Calculated properties

At the DLPNO-CCSD(T)/CBS//B3LYP-D4 plus ωB97M-V/SMD solvation level, HCl + Hf(OH)3(NH2) → NH3 + HfCl(OH)3 (in water) (undissociated solutes at 1 mol L⁻¹ in pure water, no explicit solvent molecules) (remark: checked against only a few measurements) shows a reaction free energy at 25 °C of -113.3 kJ/mol.
According to HSE06 ΔSCF on r²SCAN+rVV10 geometries, a C atom (in C7H9Mn; bonded to H, 2 C and Mn; one of 4 alike) of the adsorbed product of the step Si-H* + Mn(EtCp)2 → Si-Mn(EtCp)* + EtCpH on (2×1)-reconstructed Si(100) surface with each dimer atom capped by one H (adsorbate coverage of 0.85 per nm²) (remark: not checked against measurements; the free molecule's spin state is unsure; the product may have lower forms) has a C 1s binding energy shift relative to C bonded to 4 H in gas-phase CH4 of -1.35 eV.